Simulation summary

Formula	System	Theory	Remark	Result
N2H4(ads) → NH2NH(ads) + H(ads) on Mo(321) at a C6H6 precoverage of 1.2 nm⁻²	1.67 nm² surface supercell	optB88-vdW//rev-vdW-DF2	the same calculation in rev-vdW-DF2 missed its lab check on clean surfaces' barriers	transition-state energy relative to the adsorbed reactant 0.57 eV; reverse reaction barrier with respect to separately adsorbed products 1.75 eV
elementary step CHC(CH)N* → CHCCH* + N* at the Co/Si-terminated (110) surface of CoSi2	-	rev-vdW-DF2	this method missed its lab check; the surface itself rearranges	transition-state energy relative to the adsorbed reactant 1.80 eV
dissociation step Ir(CH2CHCH2)(CO)3(ad) → Ir(CH2CHCH2)(CO)2(ad) + CO(ad) on Ir(211) precovered with 7.7 × 10¹⁴ CO/cm²	1.82 nm² surface supercell	RPBE//rev-vdW-DF2	an adsorbed state may be short-lived; it may split as it lands; the reactant is unbound in this method, so this means little	transition-state energy relative to the adsorbed reactant 0.05 eV
step N2O* → NO* + N* on COD-precovered Ru(0001) (1.3 COD/nm²)	1.59 nm² cell, cod: 1,5-cyclooctadiene	r²SCAN+rVV10//rev-vdW-DF2	the same calculation in rev-vdW-DF2 missed its lab check on clean surfaces' barriers	transition-state energy relative to the adsorbed reactant 0.14 eV; reverse reaction barrier with respect to separately adsorbed products 2.36 eV; saddle-point energy with respect to the gaseous reactant -1.49 eV
the reaction (CH3)2NNH2* → CH3N(CH2)NH2* + H* on Rh(111) precovered with 6.0 Cl per nm²	1.01 nm² cell	RPBE//rev-vdW-DF2	-	transition-state energy relative to the adsorbed reactant 0.85 eV; transition-state energy relative to that on the clean surface, both referenced to the gas phase 0.35 eV
reaction Al(CH3CH(CH2)CH3)(EtCp)* → Al(EtCp)* + CH3CH(CH2)CH3* on Al-terminated NiAl(100)	-	rev-vdW-DF2	this method missed its lab check; an adsorbate's ring lies on the surface, and has nearly left its metal	transition-state energy relative to the adsorbed reactant 0.62 eV
reaction CH4* → CH3* + H* on Si-terminated tetragonal MoSi2(112) precovered with 6.5 CH3 per nm²	1.24 nm² surface supercell	r²SCAN+rVV10//rev-vdW-DF2	the same calculation in rev-vdW-DF2 missed its lab check on clean surfaces' barriers; the surface itself rearranges; the layer has a lower arrangement that the search missed; may include a further rebuilding of the surface	transition-state energy relative to the adsorbed reactant 2.12 eV
elementary step AlH(CH3)2* → Al(CH3)2* + H* on RuAl(100) (Al termination) with acac pre-adsorbed at 2.5 per nm²	1.61 nm² cell, acac: acetylacetonate	RPBE//rev-vdW-DF2	the barrier may be too high, as the path starts above the reactants' lowest state; the layer rearranges into a higher form than its reference, and a lower one may exist	transition-state energy relative to the adsorbed reactant 1.54 eV; reverse reaction barrier with respect to separately adsorbed products 1.06 eV; saddle-point energy with respect to the gaseous reactant 1.06 eV
CH2CC* → CHCC* + H*, Al/Cu-terminated η2-CuAl(001), axes b < c < a	-	RPBE//rev-vdW-DF2	-	transition-state energy relative to the adsorbed reactant 1.16 eV
the reaction Hf(CH3O)(MeCp)2(CH3)* → Hf(CH3O)(MeCp)(CH3)* + (MeCp)* on Hf/N-terminated HfN(100)	-	RPBE//rev-vdW-DF2	only an estimate, as no saddle converged; the reactant is unbound in this method, so this means little	transition-state energy relative to the adsorbed reactant 0.24 eV
the reaction SiH2Cl2* → SiHCl2* + H* on Si-terminated PtSi(011) (axes b < a < c) precovered with 3.8 CH2CHCH2 per nm²	1.58 nm² cell	r²SCAN+rVV10//rev-vdW-DF2	the same calculation in rev-vdW-DF2 missed its lab check on clean surfaces' barriers	transition-state energy relative to the adsorbed reactant 0.84 eV; reverse reaction barrier with respect to separately adsorbed products 1.47 eV; saddle-point energy with respect to the gaseous reactant 0.39 eV
Cl abstraction from adsorbed SiClN(C(CH3)(NCH3))(CH3), giving SiN(C(CH3)(NCH3))(CH3)* and Cl*, on Ni/Si-terminated NiSi(010) (axes b < a < c)	-	r²SCAN+rVV10//rev-vdW-DF2	the same calculation in rev-vdW-DF2 missed its lab check	transition-state energy relative to the adsorbed reactant 0.52 eV